cubic CoSi2 (Fm-3m), random substitution of silicon by carbon, 12.1 defects per 100 lattice sites, i.e. 18% of the Si sublattice by LDA on PBEsol geometries (remark: the lattice partly rebuilt itself on relaxing; not fully relaxed) → DOS at EF 0.30 states/(eV atom)
gaseous SH(OEt), name: ethoxohydridosulfur by ωB97M-V//ωB97X-D3(BJ) → S 3p AO contribution to the excess-electron MO (optimized anion) 86 %, O 2p AO contribution to the excess-electron MO (optimized anion) 9 %, root-mean-square orbital radius r_rms of the excess electron (relaxed anion) 1.6 Å
clean TiN(100) surface, full inhibitor layer of thiophene (bound by thiophene → C4H3S* + ½ H2), supercell area 1.78 nm², surface density 3.9 molecules per nm² by r²SCAN+rVV10 (remark: this method missed its lab check on layers' densities and losses; its electronic state is in doubt; this layer may not form) → average reaction energy per molecule -0.48 eV, reaction energy of re-inserting the least stable molecule into the layer -0.45 eV
Y-O bond breaking by F⁻(aq) in Y2O3 modeled as an YCl2(H2O)-OY(OH)2(H2O) cluster, 1 M etchant, 3 more waters treated explicitly, bond from the metal to the incoming group forms first by ωB97M-V/C-PCM//B3LYP-D4 (remark: this method missed its lab check; includes the metal's uptake of water; the metal may hold too few waters; forms with a further bridge, which can be much lower, were left out) → complexation free energy at 25 °C (reactant complex minus separated reactants) -159.0 kJ/mol, first transition-state free energy referenced to the reactants at infinite separation (yttrium–fluorine bond formation, 25 °C) -132.9 kJ/mol, Gibbs free energy change from the separated reactants to the bond-intact intermediate bearing a new non-water ligand on the metal center at 25 °C -175.7 kJ/mol, Gibbs energy at 25 °C of the second transition state, where the yttrium–oxygen bond breaks, referenced to infinitely separated reactants -105.5 kJ/mol, ΔG of the product complex vs. separated reactants (25 °C) -113.7 kJ/mol
CF3COOH adsorbed on bare TiSi2(001), Strukturbericht type C54, molecular adsorption, coverage 0.64 nm⁻² by optB88-vdW (remark: the thin slab distorts; the surface is metastable, as it has a lower form) → min. d(O–Ti), adsorbate O to surface Ti 2.21 Å
reaction Ru(Cp)* + H* → Ru* + CpH* on Ru(10-11) by rev-vdW-DF2 (remark: this method puts whole depositions too far uphill) → ΔE of reaction with adsorbates at infinite separation 0.45 eV
AlN:Lu (8.33 cat%), layered hexagonal structure with the layers fixed flat, -3% biaxial strain relative to the wurtzite phase's (0001) plane, one Al44Lu4N48 SQS cell by r2SCAN (remark: not checked against measurements) → energy above the wurtzite film 659.1 meV per formula unit
SiO2 film on the Si(110) substrate, Si atom (bonded to 4 O at 1.57 to 1.74 Å; 2.4 Å from the defect's centre; 2.1 Å into the amorphous SiO2 from the interface) at interstitial H (charge +1; 3.0 Å into the amorphous SiO2 from the interface) in a stack by r²SCAN ΔSCF on HSE06 geometries (remark: atoms' shifts narrowly missed their lab check; one small model of the interface; the frozen core made Si's shifts 12% too large in test molecules) → Si 2p CLS vs. the same atom with the defect absent 1.48 eV